DFT results

crystal  space group  case  method  result
Mg1 O3 Pt1  R-3, no. 148  -  vdW-DF-cx  volume 10.8 Å³ per atom
Ac2 Mn1 O6 Pd1  Fm-3m, no. 225  -  HSE06 hybrid DFT  formation energy -2.31 eV per atom
Cs1 S6 Sc1 Sn2  P-31m, no. 162  -  DFT (PBE)  computed band gap 1.42 eV
Co1 Ga5 Y1  P4/mmm, no. 123  -  DFT (PBE)  net magnetic moment 0.00 μB per atom
Al3 Cr1 O6  R32, no. 155  -  r2SCAN+U  largest atomic moment 2.40 μB; magnetisation 0.00 T; lead of parallel spins over the best other order -93 meV per magnetic atom
Cl5 Cs2 V1  P4/mmm, no. 123  -  r2SCANh  band gap by r2SCANh 2.43 eV; excess of the least direct gap over the band gap by r2SCANh 0.07 eV
Re1 S6 Ta3  P6322, no. 182  compare: mixture  RPBE against the same mixture  energy in RPBE above the mixture of its competing phases 86 meV per atom
Th2O2NH  P-4m2  -  r2SCAN meta-GGA  volume 14.7 Å³ per atom